We ran HSE06-D3(BJ)//r2SCAN+rVV10 on a neutral N atom on C's site in clean diamond(001)-2×1 (1.01 nm² cell) (remark: r2SCAN+rVV10 missed its lab check; a carrier lies partly on the slab's underside; a structure isn't fully relaxed; includes a rearrangement of the surface; its electronic state is in doubt; the reference's carrier lies at the surface, so it depends on that one's depth) and found that its segregation energy from layer 9 to layer 3 (beneath a dimer row), negative if favorable is -2.34 eV.